DFT results

Task: estimate the r2SCAN result for Al5O3N3 (Pmm2, No. 25).
Answer: electronic permittivity by r2SCAN 3.36

Task: estimate the r2SCAN result for PdZn2O4(0 0 1) surface (P4122, No. 91) (remark: may be polar).
Answer: surface energy 1.60 J/m²